Computed values

amorphous Se61Sb17As11S11 was studied in r2SCAN+rVV10 (remark: a learned potential made the glass), where its harmonic phonon specific heat at 500 K equals 0.304 J/g·K and its harmonic phonon specific heat at 600 K equals 0.305 J/g·K.